## ordered GaP0.75Sb0.25 (space group Cm)
PBEsol results
remark: without LO-TO splitting
maximum zone-center phonon frequency (no LO-TO splitting): 371 cm-1

## CdSiN2 (space group R3m), fixed ZnSiN2 cell
PBE results
remark: without LO-TO splitting
maximum zone-center phonon frequency (no LO-TO splitting): 1197 cm-1

## Pb2BiNbO6 (space group P4/mmm)
MACE-MPA-0 (machine-learned potential) results
remark: without LO-TO splitting
maximum zone-center phonon frequency (no LO-TO splitting): 690 cm-1

## ordered Zr0.5Ti0.5Si0.5Ge0.5 (space group Pmm2)
PET-OMat-S (machine-learned potential) results
remark: without LO-TO splitting
maximum zone-center phonon frequency (no LO-TO splitting): 349 cm-1

## rock-salt hafnium monocarbide
PBE results
remark: without LO-TO splitting
maximum zone-center phonon frequency (no LO-TO splitting): 426 cm-1

## B3ScAl2N6 (space group P31m)
PET-MAD-S 1.6 (machine-learned potential) results
remark: without LO-TO splitting
maximum zone-center phonon frequency (no LO-TO splitting): 1069 cm-1

## CrBr2 (space group C2/m), at 1.5 GPa
LDA results
remark: not the ground state; doubtful: it relaxed to a cell whose proportions differ from the given one's by over 8%; without LO-TO splitting
maximum zone-center phonon frequency (no LO-TO splitting): 248 cm-1

## InAlN2 (space group R-3m)
r2SCAN results
remark: without LO-TO splitting
maximum zone-center phonon frequency (no LO-TO splitting): 703 cm-1

## Pt2Mo-type VNi2, +2% uniaxial deformation along [100], cell otherwise fixed
MEAM (force field) results
remark: doubtful: it relaxed to a cell whose proportions differ from the given one's by over 8%; without LO-TO splitting
maximum zone-center phonon frequency (no LO-TO splitting): 384 cm-1

## Mn3Co6Ga2Ge (space group P-3m1)
MACE-MPA-0 (machine-learned potential) results
remark: without LO-TO splitting
maximum zone-center phonon frequency (no LO-TO splitting): 250 cm-1

## Ag2CuAl (space group P4/mmm)
EAM (force field) results
remark: without LO-TO splitting
maximum zone-center phonon frequency (no LO-TO splitting): 273 cm-1

## LaIrSi3 (space group I4mm), -3% isotropic strain within the (001) plane
r2SCAN results
remark: without LO-TO splitting
maximum zone-center phonon frequency (no LO-TO splitting): 390 cm-1